compound  symmetry  case  theory  remark  result
quartz (SiO₂)  No. 154  S-H pair (S_{O}–Hᵢ), lowest-energy structure taken separately for each charge  HSE  not checked against measurements  lowest principal value of the elastic dipole (positive if it expands the crystal) (charge +1, Fermi level at the valence band top) 0.6 eV; middle principal value of the elastic dipole (positive if it expands the crystal) (charge +1, Fermi level at the valence band top) 2.1 eV; highest principal value of the elastic dipole (positive if it expands the crystal) (charge +1, Fermi level at the valence band top) 8.1 eV
monoclinic HfO₂  -  Ba-F pair (Ba_{Hf}–F_{O}), lowest-energy structure taken separately for each charge  r²SCAN  not checked against measurements  lowest principal value of the elastic dipole (positive if it expands the crystal) (charge -3, Fermi level at the valence band top) 22.8 eV; middle principal value of the elastic dipole (positive if it expands the crystal) (charge -3, Fermi level at the valence band top) 26.5 eV; highest principal value of the elastic dipole (positive if it expands the crystal) (charge -3, Fermi level at the valence band top) 35.0 eV
alpha-Al₂O₃  No. 167  Mg-N pair (Mg_{Al}–N_{O}), lowest-energy structure taken separately for each charge  r²SCAN  the supercell may bias an open shell's anisotropy; not checked against measurements  lowest principal value of the elastic dipole (positive if it expands the crystal) (charge +1, Fermi level at the valence band top) 5.7 eV; middle principal value of the elastic dipole (positive if it expands the crystal) (charge +1, Fermi level at the valence band top) 13.6 eV; highest principal value of the elastic dipole (positive if it expands the crystal) (charge +1, Fermi level at the valence band top) 21.3 eV